Simulation summary

The reaction [CHO2]* + HfCl4 → Cl* + [CHO2]HfCl3 at a full inhibitor layer of HCOOH (bound by HCOOH + OH* → CHO2* + H2O; 4.1 per nm²), less one molecule per cell, on a-SiO2 with an OH site density of 4.1 sites/nm² (surface cell area 1.45 nm², p = 10 Pa) was studied in transition-state theory on rev-vdW-DF2//r2SCAN+rVV10 (remark: not checked against measurements; an unconfirmed saddle; one patch of a glass that a learned potential made; the slab has a lower form; with estimated vibrations), where its log10 of the site-normalized net reaction rate in s⁻¹ at 150 °C, with competing channels neglected equals 0.8, its log10 of the site-normalized net reaction rate in s⁻¹ at 250 °C, with competing channels neglected equals 0.4 and its log10 of the site-normalized net reaction rate in s⁻¹ at 350 °C, with competing channels neglected equals 0.3.